Computed values

We ran one-shot HSE06 on r2SCAN+rVV10 orbitals and geometries on a freestanding ZrO₂ membrane with (101) faces and 5 cation layers, derived from the tetragonal P42/nmc polymorph (Miller indices refer to a 3.6 × 3.6 × 5.2 Å cell, 4 O per 45 Å² cell on each surface replaced by 2 F each) (remark: not checked against measurements; it may have no barrier to the lower form; only metastable) and found that its E_rel w.r.t. bulk monoclinic P21/c, HF(g) and H₂O(g) at 0 K is -146.4 meV per cation and its change in ionization potential relative to the bare film (from the bulk VBM, averaged over both surfaces) is 0.76 eV.